DFT results

Boltzmann equation in r2SCAN run on chalcopyrite CdGeP2 (I-42d), temperature: 300 finished: mean lattice thermal conductivity in r2SCAN at 300 K = 14.0 W/(m K), lattice thermal conductivity in its worst direction at 300 K by the Boltzmann equation in r2SCAN = 14.02 W/(m K), ratio of the best direction's lattice thermal conductivity to the worst's at 300 K by the Boltzmann equation in r2SCAN = 1.00, mean width of the phonons, as a share of their frequency, at 300 K by the Boltzmann equation in r2SCAN = 0.68 %, share of the lattice thermal conductivity that is tunnelling between modes at 300 K by the Boltzmann equation in r2SCAN = 0.97 %; vs experimental value: thermal conductivity = 11 W/(m K) (chalcopyrite, 300 K)
Boltzmann equation in r2SCAN run on Ga2In2ZnO7 (P6_3mc), temperature: 300 finished: mean lattice thermal conductivity in r2SCAN at 300 K = 18.0 W/(m K), lattice thermal conductivity in its worst direction at 300 K by the Boltzmann equation in r2SCAN = 12.73 W/(m K), ratio of the best direction's lattice thermal conductivity to the worst's at 300 K by the Boltzmann equation in r2SCAN = 1.62, mean width of the phonons, as a share of their frequency, at 300 K by the Boltzmann equation in r2SCAN = 1.47 %, share of the lattice thermal conductivity that is tunnelling between modes at 300 K by the Boltzmann equation in r2SCAN = 1.89 %
Boltzmann equation in r2SCAN run on W4AlLiSi7N16 (R3m), temperature: 300 finished: mean lattice thermal conductivity in r2SCAN at 300 K = 91.3 W/(m K), mean width of the phonons, as a share of their frequency, at 300 K by the Boltzmann equation in r2SCAN = 0.55 %, share of the lattice thermal conductivity that is tunnelling between modes at 300 K by the Boltzmann equation in r2SCAN = 1.24 %
Boltzmann equation in r2SCAN run on CsKPdC2 (P3m1), temperature: 300 finished: mean lattice thermal conductivity in r2SCAN at 300 K = 3.19 W/(m K), lattice thermal conductivity in its worst direction at 300 K by the Boltzmann equation in r2SCAN = 0.71 W/(m K), ratio of the best direction's lattice thermal conductivity to the worst's at 300 K by the Boltzmann equation in r2SCAN = 11.56, mean width of the phonons, as a share of their frequency, at 300 K by the Boltzmann equation in r2SCAN = 6.64 %, share of the lattice thermal conductivity that is tunnelling between modes at 300 K by the Boltzmann equation in r2SCAN = 5.59 %
Boltzmann equation in r2SCAN run on Zn2MgO3 (P3m1), temperature: 300 finished: mean lattice thermal conductivity in r2SCAN at 300 K = 36.8 W/(m K), lattice thermal conductivity in its worst direction at 300 K by the Boltzmann equation in r2SCAN = 29.40 W/(m K), ratio of the best direction's lattice thermal conductivity to the worst's at 300 K by the Boltzmann equation in r2SCAN = 1.38, mean width of the phonons, as a share of their frequency, at 300 K by the Boltzmann equation in r2SCAN = 0.82 %, share of the lattice thermal conductivity that is tunnelling between modes at 300 K by the Boltzmann equation in r2SCAN = 0.74 %
Boltzmann equation in r2SCAN run on chalcopyrite SnCdP2, temperature: 300 finished: mean lattice thermal conductivity in r2SCAN at 300 K = 17.1 W/(m K), lattice thermal conductivity in its worst direction at 300 K by the Boltzmann equation in r2SCAN = 16.90 W/(m K), ratio of the best direction's lattice thermal conductivity to the worst's at 300 K by the Boltzmann equation in r2SCAN = 1.04, mean width of the phonons, as a share of their frequency, at 300 K by the Boltzmann equation in r2SCAN = 0.48 %, share of the lattice thermal conductivity that is tunnelling between modes at 300 K by the Boltzmann equation in r2SCAN = 0.60 %; vs experimental value: thermal conductivity = 14 W/(m K) (chalcopyrite, 300 K)
Boltzmann equation in r2SCAN run on ordered Ga0.25Al0.75As (P-43m), temperature: 300 finished: mean lattice thermal conductivity in r2SCAN at 300 K = 48.5 W/(m K), lattice thermal conductivity in its worst direction at 300 K by the Boltzmann equation in r2SCAN = 48.48 W/(m K), ratio of the best direction's lattice thermal conductivity to the worst's at 300 K by the Boltzmann equation in r2SCAN = 1.00, mean width of the phonons, as a share of their frequency, at 300 K by the Boltzmann equation in r2SCAN = 0.31 %, share of the lattice thermal conductivity that is tunnelling between modes at 300 K by the Boltzmann equation in r2SCAN = 0.53 %
Boltzmann equation in r2SCAN run on WAl4Sc2O12 (R-3), temperature: 300 finished: mean lattice thermal conductivity in r2SCAN at 300 K = 10.7 W/(m K), lattice thermal conductivity in its worst direction at 300 K by the Boltzmann equation in r2SCAN = 10.52 W/(m K), ratio of the best direction's lattice thermal conductivity to the worst's at 300 K by the Boltzmann equation in r2SCAN = 1.04, mean width of the phonons, as a share of their frequency, at 300 K by the Boltzmann equation in r2SCAN = 1.23 %, share of the lattice thermal conductivity that is tunnelling between modes at 300 K by the Boltzmann equation in r2SCAN = 5.86 %
Boltzmann equation in r2SCAN run on LaFe3CoSb12 (R-3), temperature: 300 finished: mean lattice thermal conductivity in r2SCAN at 300 K = 3.76 W/(m K), lattice thermal conductivity in its worst direction at 300 K by the Boltzmann equation in r2SCAN = 3.70 W/(m K), ratio of the best direction's lattice thermal conductivity to the worst's at 300 K by the Boltzmann equation in r2SCAN = 1.05, mean width of the phonons, as a share of their frequency, at 300 K by the Boltzmann equation in r2SCAN = 0.80 %, share of the lattice thermal conductivity that is tunnelling between modes at 300 K by the Boltzmann equation in r2SCAN = 5.00 %; vs experimental value: LaFe3CoSb12 (filled skutterudite, Im-3): thermal conductivity = 1.6 W/(m K) (298 K)
Boltzmann equation in r2SCAN run on Cd2MgAs2 (Ibca), temperature: 300 finished: mean lattice thermal conductivity in r2SCAN at 300 K = 0.85 W/(m K), lattice thermal conductivity in its worst direction at 300 K by the Boltzmann equation in r2SCAN = 0.78 W/(m K), ratio of the best direction's lattice thermal conductivity to the worst's at 300 K by the Boltzmann equation in r2SCAN = 1.17, mean width of the phonons, as a share of their frequency, at 300 K by the Boltzmann equation in r2SCAN = 5.06 %, share of the lattice thermal conductivity that is tunnelling between modes at 300 K by the Boltzmann equation in r2SCAN = 28.77 %
Boltzmann equation in r2SCAN run on GaGe8As (Imm2), temperature: 300 finished: mean lattice thermal conductivity in r2SCAN at 300 K = 39.7 W/(m K), lattice thermal conductivity in its worst direction at 300 K by the Boltzmann equation in r2SCAN = 35.30 W/(m K), ratio of the best direction's lattice thermal conductivity to the worst's at 300 K by the Boltzmann equation in r2SCAN = 1.23, mean width of the phonons, as a share of their frequency, at 300 K by the Boltzmann equation in r2SCAN = 0.45 %, share of the lattice thermal conductivity that is tunnelling between modes at 300 K by the Boltzmann equation in r2SCAN = 1.97 %
Boltzmann equation in r2SCAN run on Gd2Si2O7 (Fd-3m), temperature: 300 (remark: without scattering by spins) finished: mean lattice thermal conductivity in r2SCAN at 300 K = 5.9 W/(m K), lattice thermal conductivity in its worst direction at 300 K by the Boltzmann equation in r2SCAN = 5.86 W/(m K), ratio of the best direction's lattice thermal conductivity to the worst's at 300 K by the Boltzmann equation in r2SCAN = 1.00
Boltzmann equation in r2SCAN run on HgSbO3 (P4_12_12), temperature: 300 finished: mean lattice thermal conductivity in r2SCAN at 300 K = 1.18 W/(m K), lattice thermal conductivity in its worst direction at 300 K by the Boltzmann equation in r2SCAN = 1.05 W/(m K), ratio of the best direction's lattice thermal conductivity to the worst's at 300 K by the Boltzmann equation in r2SCAN = 1.37, mean width of the phonons, as a share of their frequency, in r2SCAN at 300 K = 5.4 %, share of the lattice thermal conductivity that is tunnelling between modes at 300 K by the Boltzmann equation in r2SCAN = 43.07 %
Boltzmann equation in r2SCAN run on CuAu-ordered GaAlN2 (P-4m2), temperature: 300 finished: mean lattice thermal conductivity in r2SCAN at 300 K = 143.4 W/(m K), lattice thermal conductivity in its worst direction at 300 K by the Boltzmann equation in r2SCAN = 115.56 W/(m K), ratio of the best direction's lattice thermal conductivity to the worst's at 300 K by the Boltzmann equation in r2SCAN = 1.36, mean width of the phonons, as a share of their frequency, at 300 K by the Boltzmann equation in r2SCAN = 0.33 %, share of the lattice thermal conductivity that is tunnelling between modes at 300 K by the Boltzmann equation in r2SCAN = 0.05 %
Boltzmann equation in r2SCAN run on Be4ZnTe5 (I-4), temperature: 300 finished: mean lattice thermal conductivity in r2SCAN at 300 K = 21.9 W/(m K), lattice thermal conductivity in its worst direction at 300 K by the Boltzmann equation in r2SCAN = 21.86 W/(m K), ratio of the best direction's lattice thermal conductivity to the worst's at 300 K by the Boltzmann equation in r2SCAN = 1.01, mean width of the phonons, as a share of their frequency, at 300 K by the Boltzmann equation in r2SCAN = 0.50 %, share of the lattice thermal conductivity that is tunnelling between modes at 300 K by the Boltzmann equation in r2SCAN = 0.39 %
Boltzmann equation in r2SCAN run on scheelite HfGeO4, temperature: 300 finished: mean lattice thermal conductivity in r2SCAN at 300 K = 12.4 W/(m K), lattice thermal conductivity in its worst direction at 300 K by the Boltzmann equation in r2SCAN = 9.62 W/(m K), ratio of the best direction's lattice thermal conductivity to the worst's at 300 K by the Boltzmann equation in r2SCAN = 1.43, mean width of the phonons, as a share of their frequency, at 300 K by the Boltzmann equation in r2SCAN = 1.08 %, share of the lattice thermal conductivity that is tunnelling between modes at 300 K by the Boltzmann equation in r2SCAN = 3.01 %
Boltzmann equation in r2SCAN run on BeSnP2 (P-4m2), temperature: 300 finished: mean lattice thermal conductivity in r2SCAN at 300 K = 44.1 W/(m K), lattice thermal conductivity in its worst direction at 300 K by the Boltzmann equation in r2SCAN = 29.75 W/(m K), ratio of the best direction's lattice thermal conductivity to the worst's at 300 K by the Boltzmann equation in r2SCAN = 1.72, mean width of the phonons, as a share of their frequency, at 300 K by the Boltzmann equation in r2SCAN = 0.41 %, share of the lattice thermal conductivity that is tunnelling between modes at 300 K by the Boltzmann equation in r2SCAN = 0.07 %
Boltzmann equation in r2SCAN run on RuBO3 (R-3c), temperature: 300 (remark: without scattering by spins) finished: mean lattice thermal conductivity in r2SCAN at 300 K = 49.4 W/(m K), lattice thermal conductivity in its worst direction at 300 K by the Boltzmann equation in r2SCAN = 46.50 W/(m K), ratio of the best direction's lattice thermal conductivity to the worst's at 300 K by the Boltzmann equation in r2SCAN = 1.09
Boltzmann equation in r2SCAN run on Al2MgSiAs4 (I-42m), temperature: 300 finished: mean lattice thermal conductivity in r2SCAN at 300 K = 36.8 W/(m K), lattice thermal conductivity in its worst direction at 300 K by the Boltzmann equation in r2SCAN = 36.58 W/(m K), ratio of the best direction's lattice thermal conductivity to the worst's at 300 K by the Boltzmann equation in r2SCAN = 1.02, mean width of the phonons, as a share of their frequency, at 300 K by the Boltzmann equation in r2SCAN = 0.42 %, share of the lattice thermal conductivity that is tunnelling between modes at 300 K by the Boltzmann equation in r2SCAN = 0.21 %
Boltzmann equation in r2SCAN run on BeGe2Si3As2 (P-4m2), temperature: 300 finished: mean lattice thermal conductivity in r2SCAN at 300 K = 90.7 W/(m K), lattice thermal conductivity in its worst direction at 300 K by the Boltzmann equation in r2SCAN = 70.45 W/(m K), ratio of the best direction's lattice thermal conductivity to the worst's at 300 K by the Boltzmann equation in r2SCAN = 1.43, mean width of the phonons, as a share of their frequency, at 300 K by the Boltzmann equation in r2SCAN = 0.26 %, share of the lattice thermal conductivity that is tunnelling between modes at 300 K by the Boltzmann equation in r2SCAN = 0.07 %
Boltzmann equation in r2SCAN run on Zr5Mg2O12 (P-1), temperature: 300 finished: mean lattice thermal conductivity in r2SCAN at 300 K = 4.18 W/(m K), lattice thermal conductivity in its worst direction at 300 K by the Boltzmann equation in r2SCAN = 3.45 W/(m K), ratio of the best direction's lattice thermal conductivity to the worst's at 300 K by the Boltzmann equation in r2SCAN = 1.46, mean width of the phonons, as a share of their frequency, at 300 K by the Boltzmann equation in r2SCAN = 3.18 %, share of the lattice thermal conductivity that is tunnelling between modes at 300 K by the Boltzmann equation in r2SCAN = 17.12 %
Boltzmann equation in r2SCAN run on SmPaO4 (P4/mmm), temperature: 300 finished: mean lattice thermal conductivity in r2SCAN at 300 K = 9.4 W/(m K), lattice thermal conductivity in its worst direction at 300 K by the Boltzmann equation in r2SCAN = 7.71 W/(m K), ratio of the best direction's lattice thermal conductivity to the worst's at 300 K by the Boltzmann equation in r2SCAN = 1.33, mean width of the phonons, as a share of their frequency, at 300 K by the Boltzmann equation in r2SCAN = 2.92 %, share of the lattice thermal conductivity that is tunnelling between modes at 300 K by the Boltzmann equation in r2SCAN = 4.91 %
Boltzmann equation in r2SCAN run on LiVMo2Se6 (P63/mcm), temperature: 300 finished: mean lattice thermal conductivity in r2SCAN at 300 K = 8.8 W/(m K), lattice thermal conductivity in its worst direction at 300 K by the Boltzmann equation in r2SCAN = 0.65 W/(m K), ratio of the best direction's lattice thermal conductivity to the worst's at 300 K by the Boltzmann equation in r2SCAN = 19.92, mean width of the phonons, as a share of their frequency, at 300 K by the Boltzmann equation in r2SCAN = 1.90 %, share of the lattice thermal conductivity that is tunnelling between modes at 300 K by the Boltzmann equation in r2SCAN = 2.85 %
Boltzmann equation in r2SCAN run on Zn2SiO4 (I-42d), temperature: 300 finished: mean lattice thermal conductivity in r2SCAN at 300 K = 10.5 W/(m K), lattice thermal conductivity in its worst direction at 300 K by the Boltzmann equation in r2SCAN = 10.22 W/(m K), ratio of the best direction's lattice thermal conductivity to the worst's at 300 K by the Boltzmann equation in r2SCAN = 1.08, mean width of the phonons, as a share of their frequency, at 300 K by the Boltzmann equation in r2SCAN = 1.31 %, share of the lattice thermal conductivity that is tunnelling between modes at 300 K by the Boltzmann equation in r2SCAN = 2.50 %
Boltzmann equation in r2SCAN run on Gd3O3N (R3m), temperature: 300 (remark: without scattering by spins) finished: mean lattice thermal conductivity in r2SCAN at 300 K = 5.1 W/(m K), lattice thermal conductivity in its worst direction at 300 K by the Boltzmann equation in r2SCAN = 4.02 W/(m K), ratio of the best direction's lattice thermal conductivity to the worst's at 300 K by the Boltzmann equation in r2SCAN = 1.42
Boltzmann equation in r2SCAN run on calcite-type AlBO3, temperature: 300 finished: mean lattice thermal conductivity in r2SCAN at 300 K = 44.3 W/(m K), lattice thermal conductivity in its worst direction at 300 K by the Boltzmann equation in r2SCAN = 42.54 W/(m K), ratio of the best direction's lattice thermal conductivity to the worst's at 300 K by the Boltzmann equation in r2SCAN = 1.06, mean width of the phonons, as a share of their frequency, at 300 K by the Boltzmann equation in r2SCAN = 0.50 %, share of the lattice thermal conductivity that is tunnelling between modes at 300 K by the Boltzmann equation in r2SCAN = 1.00 %
Boltzmann equation in r2SCAN run on MgNd3PbSb3O14 (R-3m), temperature: 300 finished: mean lattice thermal conductivity in r2SCAN at 300 K = 2.73 W/(m K), lattice thermal conductivity in its worst direction at 300 K by the Boltzmann equation in r2SCAN = 2.61 W/(m K), ratio of the best direction's lattice thermal conductivity to the worst's at 300 K by the Boltzmann equation in r2SCAN = 1.07, mean width of the phonons, as a share of their frequency, in r2SCAN at 300 K = 2.8 %, share of the lattice thermal conductivity that is tunnelling between modes at 300 K by the Boltzmann equation in r2SCAN = 17.00 %
Boltzmann equation in r2SCAN run on Pa3NaO8 (Pm-3m), temperature: 300 finished: mean lattice thermal conductivity in r2SCAN at 300 K = 7.9 W/(m K), lattice thermal conductivity in its worst direction at 300 K by the Boltzmann equation in r2SCAN = 7.91 W/(m K), ratio of the best direction's lattice thermal conductivity to the worst's at 300 K by the Boltzmann equation in r2SCAN = 1.00, mean width of the phonons, as a share of their frequency, at 300 K by the Boltzmann equation in r2SCAN = 2.90 %, share of the lattice thermal conductivity that is tunnelling between modes at 300 K by the Boltzmann equation in r2SCAN = 9.31 %
Boltzmann equation in r2SCAN run on Ir2VLuSb2 (I-42d), temperature: 300 finished: mean lattice thermal conductivity in r2SCAN at 300 K = 6.3 W/(m K), lattice thermal conductivity in its worst direction at 300 K by the Boltzmann equation in r2SCAN = 5.80 W/(m K), ratio of the best direction's lattice thermal conductivity to the worst's at 300 K by the Boltzmann equation in r2SCAN = 1.14, mean width of the phonons, as a share of their frequency, at 300 K by the Boltzmann equation in r2SCAN = 0.72 %, share of the lattice thermal conductivity that is tunnelling between modes at 300 K by the Boltzmann equation in r2SCAN = 2.43 %
Boltzmann equation in r2SCAN run on zinc-blende BeS (F-43m), temperature: 300 finished: mean lattice thermal conductivity in r2SCAN at 300 K = 150.1 W/(m K), lattice thermal conductivity in its worst direction at 300 K by the Boltzmann equation in r2SCAN = 150.06 W/(m K), ratio of the best direction's lattice thermal conductivity to the worst's at 300 K by the Boltzmann equation in r2SCAN = 1.00, mean width of the phonons, as a share of their frequency, at 300 K by the Boltzmann equation in r2SCAN = 0.31 %, share of the lattice thermal conductivity that is tunnelling between modes at 300 K by the Boltzmann equation in r2SCAN = 0.50 %
Boltzmann equation in r2SCAN run on Mo7Mn2Zn3Mg3ON14 (P3m1), temperature: 300 (remark: without scattering by spins) finished: mean lattice thermal conductivity in r2SCAN at 300 K = 17.6 W/(m K)
Boltzmann equation in r2SCAN run on Gd2O2Te (I4/mmm), temperature: 300 (remark: without scattering by spins) finished: mean lattice thermal conductivity in r2SCAN at 300 K = 4.9 W/(m K), lattice thermal conductivity in its worst direction at 300 K by the Boltzmann equation in r2SCAN = 1.97 W/(m K), ratio of the best direction's lattice thermal conductivity to the worst's at 300 K by the Boltzmann equation in r2SCAN = 3.25